Calculated properties

compound; symmetry; functional; Poisson's ratio (Hill average); longitudinal speed of sound in a polycrystal [km/s]; transverse speed of sound in a polycrystal [km/s]; elastic Debye temperature [K]
ZnNb3; Pm-3n; SevenNet-0 (machine-learned potential); 0.414; 4.801; 1.837; 239.9
LiIr2Si; Fm-3m; DFT-PBEsol; 0.268; 5.477; 3.086; 447.4
Co2Mn; Fd-3m; MACE-MPA-0 (machine-learned potential); 0.306; 5.701; 3.015; 437.5